| formula | method | remark | result |
|---|---|---|---|
| substitutional Al on the W site in freestanding 2H-WS2 monolayer | r2SCAN+rVV10 | not checked against measurements | neutral defect formation energy E_f with respect to fcc aluminum and bcc tungsten 3.00 eV |
| substitutional Zr on the Mo site next to S vacancy in freestanding 2H-MoS2 monolayer | r2SCAN+rVV10 | a lower bound, as the guest's own compounds aren't counted; not checked against measurements | formation energy of the neutral defect (Mo-rich, Zr from hcp Zr) 0.82 eV; formation energy of the neutral defect (S-rich, Zr from hcp Zr) -0.56 eV |
| H_ad–Mn_W complex, free-standing 2H-phase WSe2 single layer | rev-vdW-DF2 | the same atoms are lower as another defect; a lower bound, as the guest's own compounds aren't counted; not checked against measurements | formation energy when neutral (W-rich, with Mn from α-Mn and H from H2 gas) 2.24 eV; formation energy when neutral (Se-rich, with Mn from α-Mn and H from H2 gas) 0.76 eV |
| W adsorbed on free-standing single-layer h-BN | r2SCAN+rVV10 | not checked against measurements | zero-charge defect formation energy, bcc tungsten metal reservoir 8.01 eV |
| P on Se's site in free-standing monolayer GaSe | r2SCAN+rVV10 | a lower bound, as the guest's own compounds aren't counted; not checked against measurements | formation energy of the neutral defect under Ga-rich conditions, with P from black P 0.50 eV; formation energy of the neutral defect under Se-rich conditions, with P from black P 1.76 eV |
| substitutional Bi on the Se site in a freestanding puckered SnSe monolayer | rev-vdW-DF2 | a carrier spreads over the cell; a lower bound, as the guest's own compounds aren't counted; not checked against measurements | defect formation energy in the neutral charge state, Sn-rich limit, elemental solid Bi reference 1.04 eV; defect formation energy in the neutral charge state, Se-rich limit, elemental solid Bi reference 1.72 eV |
| Ir_Pt in free-standing monolayer 1T-PtS2 | rev-vdW-DF2 | not checked against measurements | formation energy when neutral (from fcc Ir and fcc Pt) 0.71 eV |
| substitutional Sb on the Ge site in a freestanding puckered GeS monolayer | HSE06 | not checked against measurements | formation energy when neutral (from solid Sb and diamond-structure Ge) 1.15 eV |
| Hf_Zr in free-standing monolayer 1T-ZrSe2 | r2SCAN+rVV10 | not checked against measurements | formation energy when neutral (from hcp Hf and hcp Zr) 0.09 eV |
| As_S in free-standing monolayer 1T-SnS2 | r2SCAN+rVV10 | not checked against measurements | neutral defect formation energy (solid arsenic and α-sulfur references) 2.29 eV |